First-principles data

## Sc4Al3N7 [C2/m], V_Al^× (site 1 of 2), 42-atom cell, from the pure elements
MACE-MPA-0 (machine-learned potential) results
formation energy: 5.68 eV

## TiGaAl [I41/amd], Ti_Al^×, 24-atom cell, from the pure elements
HSE06 hybrid DFT results
remark: doubtful: it includes the strain energy of another functional's geometry
formation energy: 0.65 eV

## Zn3S2Te [R3m], O_i^×, 24-atom cell, from the pure elements
DFT (PBEsol) results
formation energy: -0.41 eV

## Cu2MnSiSe4 [I-42m], Li_i^×, 32-atom cell, from the pure elements
r2SCAN+rVV10 results
formation energy: -0.02 eV

## SrAl2As2 [R-3m], neutral Al vacancy, 35-atom cell, from the pure elements
r2SCAN meta-GGA results
formation energy: 2.39 eV

## Ti2MoC2Si [P-6m2], neutral Ti interstitial, 48-atom cell, from the pure elements
r2SCAN meta-GGA results
formation energy: 0.73 eV

## RbKAuSb [Ama2], K_Au^×, 32-atom cell, from the pure elements
DFT (PBEsol) results
formation energy: 0.98 eV

## Y2HfP3 [I4/mmm], V_Hf^×, 30-atom cell, from the pure elements
MS-PBEl results
remark: doubtful: it includes the strain energy of another functional's geometry
formation energy: 3.26 eV

## Ge6SSe3Te2 [P1], neutral S interstitial, 36-atom cell, from the pure elements
DFT (PBEsol) results
formation energy: 1.33 eV

## PbRu2ZrO6 [R3], V_Pb^×, 40-atom cell, from the pure elements
r2SCAN meta-GGA results
formation energy: 0.96 eV

## Rh3NiAl6 [P3m1], V_Rh^× (site 2 of 3), 30-atom cell, from the pure elements
AM05 results
remark: doubtful: it includes the strain energy of another functional's geometry
formation energy: 2.33 eV

## InGa6As6Sb [Cm], In_Ga^× (site 1 of 6), 42-atom cell, from the pure elements
HSE06 hybrid DFT results
remark: doubtful: it includes the strain energy of another functional's geometry
formation energy: 0.64 eV